{"formula": "In2SbTe", "sg": "P4/mmm", "xc": "PBEsol", "density of states within about 0.2 eV of the Fermi energy [states/eV per atom]": 0.365, "average Fermi velocity [10⁵ m/s]": 9.520}
{"formula": "NbAu4", "sg": "I4/m", "xc": "r2SCAN", "density of states within about 0.2 eV of the Fermi energy [states/eV per atom]": 0.843}